1. magnesium scandium indium telluride MgSc₆In₇Te₁₄ [R3̄, No. 148]: r2SCAN+rVV10 bulk modulus 39 GPa
2. SiTe2 [I-4], B on Si's site: the study of a defect (r2SCAN, against HSE06's band edges, with one trapped carrier's self-interaction removed) dopant E_form (mid-gap Fermi level) 0.84 eV